Computed values

crystal; space group; method; softest optical mode frequency at q = 0 (negative if unstable) [1/cm]
BiSb₃Te₆; P2₁/m, no. 11; DFT-PBEsol; 17.07
Ti₅In₆; Immm, no. 71; DFT-PBEsol; 38.04
TlZnCl₃; C2/m, no. 12; PET-MAD-S 1.6 (machine-learned potential); 28.28
Ag2GeS3; P21/c; DFT-PBEsol; 23.81
Mg₃Sc₄Rh; P4/mmm, no. 123; PET-OMat-S (machine-learned potential); 68.42
HfNbMnCo; F-43m, no. 216; SevenNet-0 (machine-learned potential); 91.81
Hf6C3N2O; C2/m; SevenNet-0 (machine-learned potential); 86.76
Sr₅N₂S₂; C2/m, no. 12; PET-OMAD-S (machine-learned potential); 62.14
Sr₂Rh₃Sb₄; Fmmm, no. 69; MACE-MPA-0 (machine-learned potential); 41.15
SnNi₂Se₃; P-3m1, no. 164; MACE-MPA-0 (machine-learned potential); 61.51
Zr4C2SbS; P-6m2; DFT-PBEsol; 90.96
HfNbN2; Pbcm; DFT-PBEsol; 139.8
YSc₄N₅; C2/m, no. 12; DFT-PBEsol; 182.7
TaNi₅; Cmmm, no. 65; PET-OMat-S (machine-learned potential); 147.0
InGa₄Sb₅; I-4, no. 82; MACE-MPA-0 (machine-learned potential); 63.60
La₂ScTe₂S₂; I4/mmm, no. 139; DFT-PBEsol; 34.30
Sc2ZrO; Cmmm; MACE-MPA-0 (machine-learned potential); 137.7
V₃Mo₂; R-3m, no. 166; PET-MAD-S 1.6 (machine-learned potential); 199.8
Mg4In5Ga; P-1; PET-OMat-S (machine-learned potential); 36.29
Ag₃ZnAl₆; P-3m1, no. 164; PET-OMAD-S (machine-learned potential); 30.33
Zr₄FeCu₃; P4/mmm, no. 123; PET-OMat-S (machine-learned potential); 47.59
ScPd₇Ge₂; I4/mmm, no. 139; SevenNet-l3i5 (machine-learned potential); 66.13
ScHfZr₂; Pnma, no. 62; PET-OMAD-S (machine-learned potential); 47.85
BaPtPdIn₂; P4/nmm, no. 129; PET-MAD-S 1.6 (machine-learned potential); 21.72